Simulation summary

formula  case  theory  remark  initial-state energy on the reaction path, measured from the bare neutral dangling bond and isolated HCl [eV]  FS energy referenced to the separated reactants, neutral dangling bond and gas-phase HCl [eV]
•Si≡Si3 defect near the HfO2/Si(001) interface  0.6 Å into the Si from interface 1, the upper (001) face of Si against HfO2, total charge 0, reaction: Si• + HCl → Si-Cl + H  r2SCAN meta-GGA  one path at one site in one model; the bonds that change differ from those named; the released atom ends up bonded, not free; not checked against measurements  1.07  -0.33